Calculated properties

Within rev-vdW-DF2, Hf2ZrMoSe8 [C2/m] is found to have a calculated energy gap of 0.00 eV.
Within non-SCC DFTB+LJ (tight binding), C30H32N2O2 [P-1] (external pressure of 2 GPa) is found to have a calculated energy gap of 1.11 eV.